DFT results

zincblende SiGe [F-43m], Y-for-Si substitution, chemically ordered alloy, total spin moment of 1 μ_B in the 0 charge state and 0 μ_B in the -1 charge state by DD-r2SCAN => mass-weighted structural difference ΔQ = (Σ mi ΔR_i²)^½ between charge states 0 and -1 4.66 amu^½ Å, maximum atomic displacement between charge states 0 and -1 0.39 Å
monoclinic HfO2 [P21/c], N on O's site next to interstitial H, on the O site with 3 Hf neighbours at a mean 2.08 Å, net spin 0 μB at charge +2 and 1 μB at charge +1 by DFT (r2SCAN) (remark: one charge is never the lowest (negative U)) => mass-weighted structural difference ΔQ = (Σ mi ΔR_i²)^½ between charge states +2 and +1 4.59 amu^½ Å, maximum atomic displacement between charge states +2 and +1 0.61 Å
V_O near the a-HfO2/a-In3GaZn2O8 interface, z = 5.0 Å into a-In3GaZn2O8 (z = 0 at interface 1), bonding neighbors: 3 Ga, 1 Zn by hybrid DFT (HSE06) (remark: one site in one model; one charge is only metastable; the glass itself may hold the carrier; the defect moves or rebonds away from this site; a lower structure may be missing; this method missed its lab check; includes rebonding) => mass-weighted atomic displacement on charge capture or emission, ΔQ (+2/0) 10.4 amu^½ Å
monoclinic ZrO2 [P21/c], vacancy of O, on the O site with 4 Zr neighbours at a mean 2.21 Å, net spin 1 μB at charge +1 and 0 μB at charge 0, in a metastable form at charge +1 by DD-r2SCAN => mass-weighted structural difference ΔQ = (Σ mi ΔR_i²)^½ between charge states +1 and 0 2.03 amu^½ Å, maximum atomic displacement between charge states +1 and 0 0.10 Å
zincblende gallium monoarsenide, P-for-Ga substitution, total magnetization (μB): 0 for q = +2, 1 for q = +1 by DD-r2SCAN => mass-weighted structural difference ΔQ = (Σ mi ΔR_i²)^½ between charge states +2 and +1 2.16 amu^½ Å, maximum atomic displacement between charge states +2 and +1 0.10 Å
4H-SiC [P63mc], interstitial C, net spin 2 μB at charge 0 and 1 μB at charge -1, in a metastable form at charge 0 by DFT (r2SCAN) => mass-weighted structural difference ΔQ = (Σ mi ΔR_i²)^½ between charge states 0 and -1 2.24 amu^½ Å, maximum atomic displacement between charge states 0 and -1 0.36 Å
beta-trisilicon tetranitride [P63/m], Zn-for-Si substitution, total magnetization (μB): 1 for q = -1, 0 for q = -2 by DFT (r2SCAN) => mass-weighted structural difference ΔQ = (Σ mi ΔR_i²)^½ between charge states -1 and -2 0.93 amu^½ Å, maximum atomic displacement between charge states -1 and -2 0.08 Å
α-quartz silicon(IV) oxide [P3221], Zn-for-Si substitution, total magnetization (μB): 0 for q = 0, 1 for q = -1 by DD-r2SCAN => mass-weighted structural difference ΔQ = (Σ mi ΔR_i²)^½ between charge states 0 and -1 11.83 amu^½ Å, maximum atomic displacement between charge states 0 and -1 1.16 Å
wurtzite AlN [P63mc], Ni on Al's site, net spin 3 μB at charge 0 and 2 μB at charge -1 by hybrid DFT (HSE06) => mass-weighted structural difference ΔQ = (Σ mi ΔR_i²)^½ between charge states 0 and -1 0.86 amu^½ Å, maximum atomic displacement between charge states 0 and -1 0.12 Å
sapphire (aluminum(III) oxide), vacancy on the O sublattice, total magnetization (μB): 0 for q = 0, 1 for q = -1 by hybrid DFT (HSE06) (remark: one charge is never the lowest (negative U)) => mass-weighted structural difference ΔQ = (Σ mi ΔR_i²)^½ between charge states 0 and -1 3.13 amu^½ Å, maximum atomic displacement between charge states 0 and -1 0.47 Å
hydrogen interstitial near the heterointerface of an amorphous HfO2 film on amorphous InGaZn4O7, 2.7 Å deep in the amorphous HfO2 measured from interface #1, number of bonds: 1 to O for charge +1 e, 1 to Ga and 1 to Zn for charge -1 e by hybrid DFT (HSE06) (remark: one site in one model; one charge is only metastable; this method missed its lab check; includes rebonding) => mass-weighted atomic displacement on charge capture or emission, ΔQ (+1/0) 10.6 amu^½ Å
hexagonal gallium mononitride, Rh-for-Ga substitution, total magnetization (μB): 1 for q = +1, 2 for q = 0 by HISS => mass-weighted structural difference ΔQ = (Σ mi ΔR_i²)^½ between charge states +1 and 0 1.31 amu^½ Å, maximum atomic displacement between charge states +1 and 0 0.14 Å